Computed values

At the r²SCAN+rVV10 level, a surface Hf atom (bonded to 4 O and 2 F, and to O of the adsorbate; 1.0 Å below the adsorbate-free surface's top heavy atom) beside intact adsorbed H2O2 on (001) facet of monoclinic-phase HfO<sub>2</sub>, fluorinated to 7.6 bridging F per nm² (surface coverage 0.95 nm⁻²) (remark: one of several forms of this termination; the surface is metastable, as it has a lower form) shows a minimum Hf–O bond length of 1.94 Å, a distance from Hf to its farthest bonded O neighbor of 2.24 Å, a minimum Hf–F bond length of 2.09 Å, a distance from Hf to its farthest bonded F neighbor of 2.15 Å and a Hf–O bond length to the adsorbate of 2.35 Å.